First-principles data

According to ωB97X-D3(BJ), the transition state for gas-phase ligand exchange between MoO2F2 and BCl3 to give MoO2ClF and BCl2F (singlet path) has a B-F distance (forming bond) of 1.92 Å and a B-F Mayer bond order (forming bond) of 0.31.